Calculated properties

Si-terminated tetragonal MoSi2(112) with one Mo atom 3.1 Å below the surface replaced by Br, bromine relaxes away from the ideal site / RPBE on rescaled rev-vdW-DF2 geometries (remark: the same calculation in rev-vdW-DF2 missed its lab check on pure metals; metastable, as a structure with a displaced host atom lies over 1 eV lower) / ΔE for host + HBr(g) → host with Br replacing one Mo + ½ H2(g) + Mo(s): 6.64 eV
C₃≡Si• centre near the nitrided SiO2/4H-SiC interfaces on the polar faces, 0.7 Å into the 4H-SiC from interface 1, the Si face, (0001), of 4H-SiC against nitrided SiO2, total charge +1, reaction: Si-H + H in a bond of the channel → bare Si + H2 / r2SCAN + harmonic transition-state theory (remark: one path at one site in one model; the bonds that change differ from those named; only H's modes are counted; no tunnelling; the same calculation in HSE06 missed its lab check) / deuterium kinetic isotope effect (kH/kD) on the forward rate constant at 125 °C: 2.6 / deuterium kinetic isotope effect (kH/kD) on the forward rate constant at 400 °C: 1.9 / KIE (kH/kD) of the reverse reaction at 125 °C: 1.8 / KIE (kH/kD) of the reverse reaction at 400 °C: 1.8
gas-phase dissociative electron attachment e⁻ + TiCl(OMe)3 → Ti(OMe)3⁻ + Cl / B2GP-PLYP-D3(BJ)//ωB97X-D3(BJ) (remark: not checked against measurements) / thermodynamic energy threshold E_thr at 0 K: 4.45 eV
GeH4 adsorbed on Si(100)-(2×1), with one OH and one H on each dimer, and every OH on the same side of the row, coverage 0.85 per nm², intact / r2SCAN+rVV10 / closest-contact distance between adsorbate Ge and surface O atoms not bonded to each other: 3.10 Å / largest Ge-H bond length change, adsorbed minus free molecule: 0.011 Å